First-principles data

compound; case; theory; remark; result
adsorbate-free Co(0001); "reaction MoO2Cl* → MoO2* + Cl* (further dissociation; following MoO2Cl2 → MoO2Cl* + Cl*; the grafted Mo is bonded to four Co of the surface), slab model with a 0.84 nm² lateral cell"; r2SCAN+rVV10; not checked against measurements; "activation barrier 0.56 eV; reverse barrier 0.05 eV"
bare Cu(111); "reaction Cl* + SiMe3* → SiMe3Cl (ligand's removal by a reducing agent's fragment; following SiMe3Cl → SiMe3* + Cl*; the grafted Si is bonded to three Cu of the surface), 0.88 nm² cell"; r2SCAN+rVV10; not checked against measurements; "activation barrier 1.44 eV; reverse barrier (from the adsorbed products) 0.97 eV"
bare TiN(100); "reaction hexyne → C6H9* + H* (by C-H scission, with the H going to the surface's N; hexyne = 3-hexyne), 1.16 nm² cell"; rev-vdW-DF2//r2SCAN+rVV10; r2SCAN+rVV10 missed its lab check on barriers; "activation barrier (from the adsorbed state) 1.04 eV; transition-state energy (relative to the separated reactants) 0.29 eV"
OH-terminated SiO2(101) (α-cristobalite, single silanols, 4.9 OH nm⁻²); "etch step (*O)2SnF2 + HF(g) + H2O(g) → (*O)SnF3···*OH + H2O(g) (HF adding across the Sn-O back bond, with H2O as the proton's relay; once the site has reacted with 1 HF; Sn in place of the reacting Si atom; the site also has a dative bond to *OH), simulation box with 1.63 nm² in-plane area"; rev-vdW-DF2//r2SCAN+rVV10; "r2SCAN+rVV10 missed its lab check on barriers; a barrierless path may exist; a higher saddle may lie on the way; the saddle covers only a later part of the step"; "activation barrier (from the start of the path) 0.42 eV; transition-state energy (relative to the separated reactants) -1.19 eV; overall barrier (largest rise from any state to a later one, desorption included) 0.89 eV"
bare molybdenum(110); "reaction Mo(PhEt)2 → C16H19Mo* + H* (by C-H scission; Mo(PhEt)2 = bis(ethylbenzene)molybdenum) at a full inhibitor layer of pyridine (bound by pyridine → C5H4N* + ½ H2; 4.6 per nm²), 1.54 nm² of surface per supercell"; r2SCAN+rVV10; not checked against measurements; activation barrier (from the adsorbed state) 2.04 eV
Si(110) with a monolayer of H (one on each outermost Si atom); etch step (*Si)(*SiH)2SiH + HF(g) + H2O(g) → (*Si)(*SiH)SiHF + *SiH2 + H2O(g) (HF breaking the Si-Si chain bond, with H2O as the proton's relay), simulation box with 1.25 nm² in-plane area; HSE06-D3(BJ)//r2SCAN+rVV10 with a ωB97M-V cluster correction; "r2SCAN+rVV10 missed its lab check on barriers; a lower path may exist"; "activation barrier (from the adsorbed state) 2.31 eV; transition-state energy (relative to the separated reactants) 1.67 eV; reverse barrier (from the adsorbed products) 2.16 eV"
amorphous Ta2O5 with 4.7×10¹⁴ OH/cm²; reaction Hf(OtBu)4 → Hf(OtBu)3* + OtBu* (Hf(OtBu)4 = tetrakis(tert-butoxo)hafnium), 1.27 nm² of surface per supercell; r2SCAN+rVV10; "this method missed its lab check on barriers; crowded by its periodic images; one patch of a glass that a learned potential made; the slab has a lower form"; "activation barrier (from the adsorbed state) 0.66 eV; transition-state energy (relative to the separated reactants) -1.76 eV"
aminated (001) monoclinic HfO2 covered by 3.8 bridging NH2 and 3.8 bridging OH per square nanometre; etch step *Hf + *OH + HBr(g) → *Hf-Br + H2O(g) (HBr turning OH into H2O), periodic surface cell, 1.06 nm² in area; rev-vdW-DF2//r2SCAN+rVV10; "not checked against measurements; a lower path may exist; the surface is metastable, as it has a lower form"; "activation barrier (from the adsorbed state) 0.11 eV; transition-state energy (relative to the separated reactants) -0.17 eV"
Si(001)-(2×1):H; reaction SiH3(g) + H* → SiH4(g) (abstraction by a radical) at a surface Ge atom next to Ge, slab model with a 2.36 nm² lateral cell; HSE06-D3(BJ)//r2SCAN+rVV10; r2SCAN+rVV10 missed its lab check on barriers; "activation barrier (from the adsorbed state) 0.22 eV; transition-state energy (relative to the separated reactants) -0.12 eV; reverse barrier (from the adsorbed products) 1.02 eV; overall barrier (largest rise from any state to a later one, desorption included) 0.33 eV"
native oxide of Co metal (wurtzite CoO(0001) model, 5.7 bridging OH groups per nm²); "reaction MoCl5 → MoCl5* (between the inhibitors) at a full inhibitor layer of aniline (bound by aniline + OH* → C6H6N* + H2O; 3.6 per nm²), 1.40 nm² of surface per supercell"; rev-vdW-DF2//r2SCAN+rVV10; "not checked against measurements; its electronic state is in doubt; the adsorbed precursor is ionized, so this holds only at about one per cell; the top may be a constrained point on the way into the layer; this method nearly closes the oxide's gap"; activation barrier (from the adsorbed state) 0.55 eV
a-Si3N4 with 4.3 NH2/nm² and 4.3 NH/nm²; "reaction N-[C4H8O]* + Hf(OtBu)4 → N-Hf(OtBu)3* + [C4H8O]OtBu* (Hf(OtBu)4 = tetrakis(tert-butoxo)hafnium) at a full inhibitor layer of butanal (bound by butanal → C4H8O*; 0.9 per nm²), 1.16 nm² of surface per supercell"; optB88-vdW//r2SCAN+rVV10; "not checked against measurements; a higher saddle may lie on the way; an unconfirmed saddle; crowded by its periodic images; its edge-sharing tetrahedra may be unusually reactive; one patch of a glass that a learned potential made; the slab has a lower form"; activation barrier (from the adsorbed state) 2.54 eV
(110) ZnF2 surface; ligand transfer F* + AlCl(CH3)2 → Cl* + AlF(CH3)2, which hands Cl to a top Zn atom (originally bonded to 5 F), periodic surface cell, 1.65 nm² in area; HSE06-D3(BJ)//r2SCAN+rVV10; "r2SCAN+rVV10 missed its lab check on barriers; a higher saddle may lie on the way; a lower path may exist"; "activation barrier (from the adsorbed state) 0.41 eV; transition-state energy (relative to the separated reactants) -1.55 eV; reverse barrier (from the adsorbed products) 0.04 eV"